DFT results

crystal	method	remark	acceptor energy level [eV]
magnesium-doped GaN with a dopant concentration of 10^15.3 cm⁻³, annealed at 800 °C after growth at 1250 °C, an anion share of 0.9 and a hydrogen partial pressure of 10^−2 bar	VASP (PBEsol)	hydrogen from H2 or its compound with the anion, whichever gives it the lower chemical potential	0.218